First-principles data

| compound | case | functional | remark | +2/+1 CTL referenced to the VBM of amorphous Y2O3 [eV] |
|---|---|---|---|---|
| oxygen vacancy near the a-Y2O3/a-SiO2 interface | within a-SiO2, 4.3 Å beyond interface 1, first shell of 2 Si | DFT-r2SCAN | one site in one model; a metastable level in HSE06; not converged with the cell's size; the same calculation in HSE06 missed its lab check | 1.90 |